Crystal & System & Functional & Remark & Result \\
\hline
F-terminated Ge(100)-(2×1) (one F per dimer atom) & etch step (*Ge)2GeF2 + Br2(g) → (*Ge)GeBrF2 + *GeBr (Br2 breaking the Ge-Ge back bond; once the site has reacted with 1 F2), 1.28 nm² supercell & r²SCAN+rVV10 & - & zero-point correction to the adsorption energy before reaction 0.02 eV; zero-point correction to the reaction energy (from the separated reactants to the product) 0.03 eV \\
MgF₂ (110) & ligand transfer F* + Ga(CH3)3 → CH3* + GaF(CH3)2, which hands CH3 to a top Mg atom (originally bonded to 5 F), surface unit cell of 1.58 nm² & r²SCAN+rVV10 & - & zero-point correction to the adsorption energy before reaction 0.03 eV \\
otherwise H-terminated Si(001)-(2×1) & reaction H2S(g) → SH* + H* (dissociative adsorption) at neighbouring atoms of two dimers in one row (bare Si and bare Si), surface cell area 2.36 nm² & r²SCAN+rVV10 & - & zero-point correction to the adsorption energy before reaction 0.02 eV; zero-point correction to the reaction energy (from the separated reactants to the product) 0.07 eV \\
β-phase Si₃N₄(0001) with surface group densities of 6.0 nm⁻² (NH₂) and 6.0 nm⁻² (NH) & reaction N-SiCl3* + NH2 → N-SiCl2(NH2)* + Cl (ligand's substitution by a radical; following N-H* + SiCl4 → N-SiCl3* + HCl; the grafted Si is bonded to one NH of the surface), surface cell area 1.50 nm² & r²SCAN+rVV10 & the surface has already gained unpaired spins & zero-point correction to the adsorption energy before reaction 0.21 eV \\
hydroxylated α-Al₂O₃(0001) with 15.3 bridging OH/nm² & reaction O-H* + Fe(iPr-amd)2 → O-Fe(iPr-amd)* + HiPr-amd (first ligand exchange; iPr-amd = N,N'-diisopropylacetamidinato), surface cell area 1.37 nm² & r²SCAN+rVV10 & - & zero-point correction to the adsorption energy before reaction -0.01 eV; zero-point correction to the reaction energy (from the separated reactants to the separated products) 0.02 eV \\